Simulation summary

When a surface Hf atom (bonded to 6 O and H, and to Si of the adsorbate; 1.6 Å below the adsorbate-free surface's top heavy atom) beside intact adsorbed SiH2 on a-HfO2 (6.7 OH/nm²) (at a coverage of 0.84/nm²) is calculated with r2SCAN ΔSCF on r2SCAN+rVV10 geometries (remark: its lab check passed, but had no case like this; one small patch, and a learned potential made the glass; at best metastable, as a reacted form is lower; a bond of the surface opens; less sure for a transition metal in a compound), the EB(Hf 4f7/2) − EB(substrate Hf 4f7/2) is -0.46 eV, the Hf 4f7/2 BE shift from the substrate line (initial-state part only) is -0.28 eV and the screening component of the substrate-referenced hafnium 4f7/2 binding-energy shift is -0.18 eV.